α-cristobalite SiO2(101) with 4.9 single silanols per nm², C atom (in C3H7AlO; bonded to H, O and 2 C) of the adsorbed product of the step O-AlMe(OiPr)* + H → O-Al(OiPr)* + CH4 (earlier: AlMe2(OiPr) monomer binds at O-H and loses Me as CH4), coverage 0.61 per nm² / r2SCAN+rVV10 (remark: the product may have lower forms) / bond length C-H 1.10 Å / bond length C-O 1.44 Å / bond length C-C 1.52 Å / height above the adsorbate-free surface's top heavy atom 2.2 Å
gas-phase DI channel e⁻ + IrO₂H₂ → 2e⁻ + IrO₂H⁺ + H / r2SCAN-D4//ωB97X-D3(BJ) (remark: not checked against measurements) / thermochemical threshold energy at 0 K 12.69 eV
the gas-phase dissociative electron attachment e⁻ + Ru(CO)(N2) → Ru(N2)⁻ + CO / PBE0-D3(BJ)//ωB97X-D3(BJ) (remark: not checked against measurements) / thermochemical threshold energy at 0 K 1.47 eV
zinc blende GaAs, Y–vacancy pair moving on the Ga sublattice, path: the lowest for long-range travel, charge -3 / HSE06 (remark: the same calculation in r2SCAN missed its lab check) / migration volume (positive if pressure raises the barrier) 1.7 Å³ / slope of the migration barrier with tensile biaxial strain in the (001) plane (minimum over orientations) -57 meV/% / slope of the migration barrier with tensile biaxial strain in the (001) plane (maximum over orientations) 64 meV/% / slope of the migration barrier with tensile strain under uniaxial stress along [110] (minimum over orientations) -37 meV/% / slope of the migration barrier with tensile strain under uniaxial stress along [110] (maximum over orientations) 77 meV/%
tetragonal P42/nmc phase of Hf₀.₅Zr₀.₅O₂ with La (12.5% of cation sites) and Si (6.25% of cation sites), charge-balanced by vacancies on 3.12% of the O sublattice, fully relaxed Hf₁₃Zr₁₃La₄Si₂O₆₂ supercell, one special quasi-random structure / HSE06 on r2SCAN+rVV10 geometries (remark: not checked against measurements; the tetragonal cell is distorted, and is tetragonal only on average) / highest filled level relative to the polar Pca21 phase's (aligned at the anions) -0.09 eV / lowest empty level relative to the polar Pca21 phase's (aligned at the anions) 0.07 eV
gas-phase dissociative electron attachment e⁻ + GaMe2(CH2tBu) → GaMe(CH2tBu)⁻ + CH3 / PBE0-D3(BJ)//ωB97X-D3(BJ) (remark: not checked against measurements) / thermochemical threshold energy at 0 K 2.11 eV
Si-I, Zn on a lattice site neighboring the O interstitial (Zn_Si–Oᵢ), charge 0, atom: Zn with 1 O at 2.05 Å and 2 Si at 2.27 Å, part of the defect / r2SCAN ΔSCF (remark: such values missed their lab check, which had only other elements; one k-point can split like atoms by about 0.3 eV) / core-level Zn 2p binding-energy shift (relative to Zn on Si's site at charge -2) 1.62 eV / initial-state part of the Zn 2p shift (relative to Zn on Si's site at charge -2) 0.88 eV / final-state (screening) part of the Zn 2p shift (relative to Zn on Si's site at charge -2) 0.74 eV
gas-phase dissociation Hf(EtCp)(NMe2)3 → Hf(EtCp)(NMe2)2 + NMe2 / r2SCAN-D4//ωB97X-D3(BJ) (remark: not checked against measurements) / bond dissociation energy at 0 K 3.62 eV
elementary step AlCl₃* + RhCl₃* → AlCl₄* + RhCl₂* on Al/Rh-terminated RhAl(110) / r2SCAN+rVV10//rev-vdW-DF2 (remark: this method puts whole depositions too far uphill) / reaction energy (each species adsorbed separately) -0.47 eV
amorphous WO₃ with an OH density of 4.1 nm⁻², as a model of native W oxide, reaction O-H* + Ru(EtCp)2 → O-Ru(EtCp)* + EtCpH (Ru(EtCp)2 = bis(ethylcyclopentadienyl)ruthenium) at a full inhibitor layer of acetic acid (bound by AcOH + OH* → C2H3O2* + H2O; 3.4 per nm²), less one molecule per cell,, A = 1.46 nm², P = 10 Pa / transition-state theory on r2SCAN+rVV10 (remark: not checked against measurements; from a constrained structure, not a true saddle; one patch of a glass that a learned potential made; with estimated vibrations) / log10 of the reverse rate constant in s⁻¹ (250 °C) 10.9 / log10 of the reaction probability per collision (250 °C) -9.9
hydroxylated w-ZnO(0001) with a bridging OH density of 5.6 nm⁻², band of the rock of CH3 bonded to Si (the highest in wavenumber of 3 such; 3 modes per cell) at the reacting site after the step O-H* + SiMe3(NMe2) → O-SiMe3* + HNMe2, simulation cell of 1.1 nm² / PBEsol (remark: such values missed their lab check in r2SCAN+rVV10; the slab has an unscreened polarization field; the product may have lower forms) / harmonic wavenumber (intensity-weighted mean) 806 cm-1
S grain boundary diffusion along the Σ9 (221)[11̄0] symmetric tilt boundary in fcc Ag / r2SCAN (remark: this method missed its lab check) / activation energy including any defect formation (along [1-10]) 0.54 eV / activation energy including any defect formation (along [11-4]) 0.92 eV